DFT results

| crystal | symmetry | case | measured | functional | result |
|---|---|---|---|---|---|
| monoclinic ZrO2 | P21/c | - | density 5.65 g/cm³ (monoclinic) | r2SCAN+U | density 5.78 g/cm³; energy above competing phases -373 meV/atom |
| SrVO3Cl | Pnma | - | - | DFT-HSE06 | volume 16 Å³ per atom |
| Al4SiC4 | P63cm | - | Al4SiC4 (hexagonal, P63mc): density 3.03 g/cm³ | DFT-r2SCAN | density 3.04 g/cm³; energy above competing phases 24 meV/atom; cohesive energy 5.71 eV/atom |
| pyroxmangite (MnSiO3) | - | - | - | r2SCAN+U | shear modulus 47 GPa; Young's modulus 122 GPa |
| AgHg2BSe4 | I-42m | - | - | G0W0 with spin-orbit coupling | calculated band gap 0.7 eV |
| La18Ni12O41 | Cm | (010) surface | - | r2SCAN+U | adsorption energy of H on an anion -1.15 eV |
| Ba3Bi2RuO9 | P-1 | - | - | r2SCAN+rVV10 | largest atomic moment 1.61 μB; magnetisation 0.00 T; lead of parallel spins over the best other order -13 meV per magnetic atom |
| LiEuCu2As2 | P-3m1 | - | - | DFT-r2SCAN | energy of formation -0.8 eV per atom |